{"compound": "KAgPuCl6", "space_group": "P-31c", "method": "r²SCAN+rVV10", "theoretical band gap [eV]": 0.69}
{"compound": "Gd2Pt3InGa4", "space_group": "Cmc21", "method": "r²SCAN", "elastic constant (C44) [GPa]": 35.2, "elastic constant (C55) [GPa]": 41.9, "elastic constant (C66) [GPa]": 49.1}
{"compound": "orthorhombic Sc2Mn3Co", "space_group": "No. 63", "method": "r²SCAN", "shear modulus [GPa]": 58.8, "Young's modulus [GPa]": 143, "Poisson ratio": 0.22, "density [g/cm³]": 5.54, "hydrostatic bulk modulus [GPa]": 84.9, "universal anisotropy index": 0.17}
{"compound": "Rh4PdAl5", "space_group": "P4/mmm", "method": "r²SCAN", "width of hyperbolic range [eV]": 0.00, "mean interband ε2 from 800 to 2500 nm": 32}
{"compound": "monoclinic Rh4Ir3Zn", "space_group": "No. 12", "method": "r²SCAN", "mean Bader charge (Rh) [e]": -0.01, "mean Bader charge (Ir) [e]": -0.16, "mean Bader charge (Zn) [e]": 0.54}
{"compound": "hexagonal AgBiTeSe", "space_group": "No. 186", "method": "r²SCAN shifted to the HSE06 gap + SOC", "refractive index at long wavelengths": 4.62, "electronic permittivity": 21.3, "refractive index at 589 nm": 4.12, "birefringence at long wavelengths": 1.026, "birefringence at 589 nm": 0.892, "onset of direct absorption at 1 per μm [eV]": 0.65}
{"compound": "monoclinic RbYbP4O12", "space_group": "No. 14", "method": "r²SCAN", "nearest neighbours (P–O) [Å]": 1.48, "nearest neighbours (Yb–O) [Å]": 2.26, "nearest neighbours (Rb–O) [Å]": 2.91}
{"compound": "tetragonal HfMn2Ge2", "space_group": "No. 139", "method": "r²SCAN", "bulk modulus [GPa]": 127}
{"compound": "C49 ZrSi2", "method": "r²SCAN", "permittivity at 633 nm (ε1)": 11, "permittivity at 633 nm (ε2)": 25}
{"compound": "trigonal K2Sn2Ge2O7", "space_group": "No. 164", "method": "r²SCAN", "theoretical least direct gap [eV]": 3.47, "theoretical band gap with spin-orbit coupling [eV]": 2.84}
{"compound": "C22H28N2O4", "space_group": "P-1", "method": "r²SCAN+rVV10", "formation energy [eV/atom]": -0.19}
{"compound": "SrCuGe", "space_group": "I41md", "method": "r²SCAN", "nearest neighbours (Cu–Ge) [Å]": 2.45, "nearest neighbours (Sr–Cu) [Å]": 3.24}
{"compound": "YPdCuGe2", "space_group": "I-4m2", "method": "r²SCAN", "electrons per atom (filled shells, Y 4d)": 2.1, "band centre from the Fermi level (filled shells, Y 4d) [eV]": -2.56, "electrons per atom (filled shells, Pd 4d)": 9.3, "band centre from the Fermi level (filled shells, Pd 4d) [eV]": -3.69, "electrons per atom (filled shells, Cu 3d)": 9.7, "band centre from the Fermi level (filled shells, Cu 3d) [eV]": -3.30}
{"compound": "rhombohedral Cr2PdC", "space_group": "No. 160", "method": "r²SCAN", "resistivity times mean free path along worst axis [×10⁻¹⁶ Ω m²]": 17.9, "spin polarisation of current [%]": 1}
{"compound": "hexagonal Ti4C2AsSe", "space_group": "No. 187", "method": "r²SCAN", "plasma frequency [eV]": 3.32, "rms Fermi velocity [×10⁵ m/s]": 3.72, "resistivity times mean free path [×10⁻¹⁶ Ω m²]": 17.3, "lowest plasma frequency [eV]": 2.83, "highest plasma frequency [eV]": 3.54, "resistivity times mean free path along best axis [×10⁻¹⁶ Ω m²]": 14.8}
{"compound": "orthorhombic RhPtZnIn", "space_group": "No. 47", "method": "r²SCAN", "electrons per atom (filled shells, In 5s)": 1.1, "band centre from the Fermi level (filled shells, In 5s) [eV]": -6.98, "electrons per atom (filled shells, In 5p)": 2.3, "band centre from the Fermi level (filled shells, In 5p) [eV]": -4.39}
{"compound": "HgIn2ThI6", "space_group": "R3", "method": "r²SCAN+rVV10", "energy above hull [meV/atom]": 91, "cohesive energy [eV/atom]": 2.93, "density [g/cm³]": 5.04, "formation energy with spin-orbit coupling [eV/atom]": -0.797}
{"compound": "monoclinic In6Ga", "space_group": "No. 12", "method": "r²SCAN", "states at the Fermi level per eV per atom of its element (In 5s)": 0.098, "states at the Fermi level per eV per atom of its element (In 5p)": 0.35, "states at the Fermi level per eV per atom of its element (Ga 4s)": 0.081, "states at the Fermi level per eV per atom of its element (Ga 4p)": 0.37}
{"compound": "Sc3Pd12Zn", "space_group": "P4/mmm", "method": "r²SCAN", "field gradient Vzz (Zn) [×10²¹ V/m²]": 0.01}
{"compound": "monoclinic Hg4NiF10", "space_group": "No. 12", "method": "r²SCAN+U", "mean spins with what they induce (Ni) [μB]": 2}
{"compound": "RbY2CuS4", "space_group": "Cmcm", "method": "r²SCAN", "hole mass (along a) [m_e]": 0.49, "hole mass (along c) [m_e]": 1.7, "hole mass (along b) [m_e]": 5.8}
{"compound": "Cr(OH)3", "space_group": "R-3", "method": "r²SCAN+U", "magnetisation [T]": 0.67}
{"compound": "monoclinic GaIrCl6", "space_group": "No. 5", "method": "r²SCAN+rVV10", "nearest neighbours (Ir–Cl) [Å]": 2.34, "nearest neighbours (Ga–Cl) [Å]": 2.37}
{"compound": "chalcopyrite TlCuS2", "method": "r²SCAN", "electrons per atom (filled shells, Tl 6s)": 1.3, "band centre from the Fermi level (filled shells, Tl 6s) [eV]": -6.90, "electrons per atom (filled shells, Tl 6p)": 1.4, "electrons per atom (filled shells, Cu 3d)": 9.7, "band centre from the Fermi level (filled shells, Cu 3d) [eV]": -2.14, "electrons per atom (filled shells, S 3p)": 4.7}